DFT results

We ran r2SCAN+rVV10 on Cu₂MnTe₃ (space group No. 11) and found that its barrier to sliding is 4.50 meV/Å² and its barrier to sliding, at the harder gap if there are two is 4.50 meV/Å².
We ran r2SCAN+rVV10 on CaCr₂F₁₂ (space group No. 148) and found that its barrier to sliding is 1.77 meV/Å² and its barrier to sliding, at the harder gap if there are two is 1.77 meV/Å².